Computed values

Formula & Case & Functional & Remark & Result \\
\hline
gaseous Ir(OMe)2 & name: dimethoxoiridium & ωB97M-V//ωB97X-D3(BJ) & - & Ir 5d character of the excess-electron orbital in the relaxed anion 99 %; RMS orbital radius of the additional electron in the relaxed negative ion 1.1 Å \\
gaseous IrOCl & name: chlorooxoiridium & ωB97M-V//ωB97X-D3(BJ) & a ground state's spin is unsure & Ir 5d character of the excess-electron orbital in the relaxed anion 57 %; O 2p character of the excess-electron orbital in the relaxed anion 28 %; Cl 3p character of the excess-electron orbital in the relaxed anion 7 %; Ir 6s character of the excess-electron orbital in the relaxed anion 5 %; RMS orbital radius of the additional electron in the relaxed negative ion 1.5 Å \\
gaseous IrCp(C2H4) & name: (cyclopentadienyl)(ethylene)iridium & ωB97M-V//ωB97X-D3(BJ) & - & Ir 5d character of the excess-electron orbital in the relaxed anion 56 %; C 2p character of the excess-electron orbital in the relaxed anion 33 %; H 1s character of the excess-electron orbital in the relaxed anion 4 %; RMS orbital radius of the additional electron in the relaxed negative ion 1.9 Å \\